{"formula": "borophosphosilicate glass with three B and two P to 14 Si (modelled as Si28B6P4O75)", "case": "reaction B-O + HBr → B-Br + H-O of one molecule with one B-O bond, at one 1.38 Å bond picked for a low transition state, with the attacked B bonded to 3 O, and the leaving O to 1 B and 1 Si at an angle of 127° to the bond, at the transition state", "xc": "r2SCAN+rVV10", "remark": "the glass is a bond-switching model", "Bader charge of the attacked B [e]": 2.34, "Bader charge of the leaving O [e]": -1.55, "Bader charge of the molecule's Br [e]": -0.59, "Bader charge of the transferred H [e]": 0.60}